InGaAsSb (space group R3m), +3.6% biaxial strain in the (0001) plane / PBE / lowest optical phonon frequency at Γ (imaginary shown as negative) 41.10 cm⁻¹